## Ca4Zn2Al [R-3m], (10-11) surface, 8.7 Å film
DFT-r2SCAN results
average nearest-neighbor distance: 2.943 Å
extent of the slab's atomic coordinates along the surface normal: 7.553 Å
minimum interatomic distance: 2.449 Å

## CsMgAgSe2 [C2/m], neutral Ag-on-Mg antisite, 30-atom cell, from the pure elements
MACE-MPA-0 (machine-learned potential) results
E_f: 1.92 eV

## nickel zinc germanide Ni4Zn3Ge [I4/mmm, No. 139], (100) face, d_slab = 5.7 Å
HISS results
WF: 4.66 eV

## beryllium zinc telluride BeZn2Te3, (100) thin film, ~8 Å slab cut parallel to {110} of the cubic parent structure, with O occupying the outermost Te sites
PBEsol+D3 results
IP: 6.20 eV